Simulation summary

Compound	Symmetry	System	Functional	Computed VBM–CBM gap [eV]
Rh₅NiIn₆	P2/m	(001) facet, 20.5 Å film	HSE06	0.00